With PET-OMAD-S (machine-learned potential), we obtain for SeSn6Te5 (P2/m) (remark: without LO-TO splitting) a top zone-centre optical mode of 133 1/cm.
Calculations on Li2BiAsF12 (P-1) (+1% uniaxial strain along [001]) with vdW-DF yield an electron band mass of 2.08 m_0.
With MACE-MPA-0 (machine-learned potential), we obtain for O6ScSr2Ta (P4/mmm) an atomic volume of 13.7 Å3/atom.
Calculations on ScAlIn2N4 (P2/m) (-1% biaxial strain in the (001) plane) with hybrid DFT (HSE06) yield a calculated electronic band gap of 1.96 eV.
With PET-OMat-S (machine-learned potential), we obtain for CoMnNi2 (Pmmm) a K_0 of 156 GPa.
With AM05, we obtain for AgCuInRh (Pmmm) a DOS within ~0.2 eV of E_F of 0.233 states/eV per atom and a mean carrier speed at the Fermi energy of 6.918 10⁵ m/s.
Calculations on LaLuO6Sc2 (R32) with MACE-MPA-0 (machine-learned potential) yield a lowest Γ-point phonon frequency excluding acoustic modes (imaginary reported as negative) of -152.7 1/cm.
With DFT (PBE), we obtain for ordered Mg0.25Cd0.25Zn0.5Te (P-4m2) a K_0 of 38 GPa.
With HSE06@PBE, we obtain for 18H-CSi ((11-20)-plane biaxial strain: +2%) a calculated minimum vertical band gap of 4.052 eV. When unstrained CSi (3C, F-43m) is measured, the smallest direct gap is 6.0 eV (298 K).
Calculations on WMo3Te8 (Pm) with rev-vdW-DF2 yield a DOS within ~0.4 eV of E_F of 0.313 states/eV per atom.
Calculations on Cu2Fe2O3 (I41/amd) with PBE+U yield an atomic volume of 13.4 Å3/atom.
Calculations on TiWVC2 (R3m) (+3.6% biaxial strain in the (0001) plane, other dimensions held) with DFT (PBEsol) yield a DOS within ~0.2 eV of E_F of 0.433 states/eV per atom, a strain energy E_s of 48.01 meV/atom and an average in-plane normal stress (+ tensile, − compressive) of 18.13 GPa.
Calculations on IrCo2 (Immm) with PET-OMat-S (machine-learned potential) yield an atomic volume of 11.9 Å3/atom.
Calculations on Ba4Co2O9Sc2 (Fmmm) with PBE+U yield a net magnetization of 0.00 μ_B/atom.
Calculations on GeSSe (P21/m) with DFT (r2SCAN) (remark: doubtful) yield a DOS within ~0.2 eV of E_F of 0.053 states/eV per atom.
With DFT (PBEsol), we obtain for SbScSeTe2 (P21/m) (-4.5% biaxial strain parallel to (001), zero out-of-plane strain) a direction-averaged hole mass m_h (harmonic mean) of 0.378 m_0.